Calculated properties

compound  case  theory  remark  result
conversion of HF and SiH$_{2}$(OH)(SiH$_{2}$SiH$_{3}$) to SiH$_{2}$F(OH) and Si$_{2}$H$_{6}$ in an aqueous medium  1 M undissociated species in pure water, implicit solvent only  ωB97M-V/SMD//B3LYP-D4  checked against only a few measurements; the continuum hydrates HF too weakly  reaction Gibbs energy Δ$_{r}$G at 25 °C -149.0 kJ mol⁻¹; E$_{el}$(products) − E$_{el}$(reactants) -141.8 kJ mol⁻¹
amorphous In-Ga-Zn oxide (In:Ga:Zn = 1:1:4)  O atom (bonded to 1 In, 1 Ga and 1 Zn; to 1 In, 1 Ga and 2 Zn without the defect; 3.06 Å from the defect) at an O vacancy (charge +2; the missing O was bonded to 1 In and 3 Zn; nearest metals Zn at 1.9 Å, Zn at 2.1 Å, In at 2.2 Å, Zn at 2.5 Å and Zn at 3.6 Å)  r2SCAN  such values missed their lab check; a learned potential made the glass  ¹⁷O C_Q 3.58 MHz; η (EFG) 0.51